DFT results

formula & case & functional & remark & result \\
\hline
Si$_{0.5}$Ge$_{0.5}$(001)-(2×1) with H background coverage around the reaction site, fully strained to Si (−2.0%) & reaction Si2H6(g) → SiH3* + SiH3* (dissociative adsorption; SiH3 goes to the Si atom and SiH3 to the Ge atom) at the two atoms of one dimer (bare Si and bare Ge), surface cell area 2.36 nm² & r²SCAN+rVV10 & one random arrangement of the alloy & length of the newly formed Si-Si bond in the product 2.34 Å; interatomic distance of the newly created Si-Ge bond in the reaction product 2.37 Å \\
otherwise H-covered Si(001)-2×1 & reaction Si2Cl6(g) → SiCl3* + SiCl3* (dissociative adsorption) at the two atoms of one dimer (bare Si and bare Si), 2.36 nm² cell & r²SCAN+rVV10 & - & d_Si–Si in the final state (FS), shorter of two bonds formed 2.34 Å; product r(Si–Si), max of 2 new bonds 2.34 Å \\
clean Si(001)-2×1, with one Sn atom in the nearest like top site that isn't bonded to the site & reaction Si2H6(g) → Si2H5* + H* (dissociative adsorption) at the two atoms of one dimer (bare Si and bare Si), 2.36 nm² cell & r²SCAN+rVV10 & - & length of the newly formed Si-Si bond in the product 2.34 Å; interatomic distance of the newly created H-Si bond in the reaction product 1.49 Å \\
clean Si(001)-2×1, with one C atom just under the site & reaction SiH4(g) → SiH3* + H* (dissociative adsorption) at the two atoms of one dimer (bare Si and bare Si), 2.36 nm² cell & r²SCAN+rVV10 & - & length of the newly formed Si-Si bond in the product 2.34 Å; interatomic distance of the newly created H-Si bond in the reaction product 1.49 Å \\
adsorbate-free Si(001)-(2×1) with one Sb atom immediately below the reaction site & reaction SiH4(g) → SiH3* + H* (dissociative adsorption) at the two atoms of one dimer (bare Si and bare Si), surface cell area 2.36 nm² & r²SCAN+rVV10 & - & length of the newly formed Si-Si bond in the product 2.34 Å; interatomic distance of the newly created H-Si bond in the reaction product 1.49 Å \\
bare silicon (001) wafer surface, 2×1 reconstructed & reaction Si2H6(g) → Si2H5* + H* (dissociative adsorption; Si2H5 goes to the Si atom and H to the As atom) at the two atoms of one dimer (bare Si and bare As), surface cell area 2.36 nm² & r²SCAN+rVV10 & its electronic state is in doubt & length of the newly formed Si-Si bond in the product 2.35 Å; interatomic distance of the newly created H-As bond in the reaction product 1.51 Å \\